Simulation summary

formula  space group  theory  ΔEf [eV atom⁻¹]
Nb3C  Pmmn, orthorhombic  r²SCAN  -0.36
La2PdGa3  Pmc21, orthorhombic  r2SCAN+rVV10  -0.81